Substitutional Pd on the Cu site (next to 5 Al, 2 Cu and 3 Pt) in Pt2Cu3Al4 [P2/m] (substituted fraction x = 1/12) was studied in HSE06, where its substitution energy equals -1.44 eV.
Within LDA, substitutional Sn on the Pb site (4-fold site) in Pb7F12Br2 [P-6] (substituted fraction x = 1/14) is found to have a substitution energy of 0.36 eV.